We ran HSE06 on MgZn₂S₂Te(100) in Imm2 (4.0 Å film) and found that its electron affinity is 2.90 eV.